* YAl3N4 in Cm, Cu on Al's site, an ordered alloy, on the 2a site with 4 N neighbours at a mean 1.96 Å: r2SCAN (remark: this charge state isn't settled) minimum Cu–N interatomic distance in charge state 0 1.88 Å, off-centre displacement of the Cu atom at charge 0 0.58 Å
* a-HfO2 (6.7 OH/nm²), Cl atom (in Cl3Hf; bonded to Hf; one of 2 alike) of the adsorbed product of the step O-H* + HfCl4 → O-HfCl3* + HCl, coverage 0.84 per nm²: HSE06 ΔSCF on r2SCAN+rVV10 geometries (remark: its lab check passed, but had no case like this; one small patch, and a learned potential made the glass; the product may have lower forms) Cl 2p3/2 core ionization energy (relative to the vacuum level of the surface with no adsorbate, calibrated using one experimental peak) 203.17 eV